r2SCAN+rVV10 with independent particles and HSE06's gap, at 589 nm run on Al₅Si₄C₄N₅ (P3m1, No. 156), gap: HSE06, wavelength: 589, thickness: 500 finished: n at 589 nm (for ħω < direct Eg) = 2.32, optical birefringence at λ = 589 nm (provided ħω is below the direct bandgap) = 0.002
r2SCAN+rVV10 with independent particles and HSE06's gap, at 589 nm run on diopside (MgCaSi₂O₆) (C2/c, No. 15), gap: HSE06, wavelength: 589, thickness: 500 finished: n at 589 nm (for ħω < direct Eg) = 1.68, optical birefringence at λ = 589 nm (provided ħω is below the direct bandgap) = 0.031